First-principles data

transition-state theory on optB88-vdW//r²SCAN+rVV10 (no better than guessing on published processes) gives the initial uptake of HfCl4 after the inhibitor acetic acid (100 Pa; a full layer wherever it stays) on Si(100)-(2×1), with one H on each dimer atom versus amorphous SiO2 with 4.1 OH per nm² (precursor at 10 Pa) (remark: r2SCAN+rVV10 missed its lab check on sticking probabilities; first steps on ideal surfaces, not a film's selectivity; one patch of a glass that a learned potential made; the limits are for a further step that takes 1 s or no time; the slab has a lower form; this approach missed its lab check on selectivity; uptake on SiO2 may be too low) a lower-bound log10 uptake selectivity (rate on H-terminated Si over rate on SiO2) at 150 °C of -18.9 and an upper limit of the log10 uptake rate ratio, H-terminated Si vs. SiO2, at 150 °C of -10.0.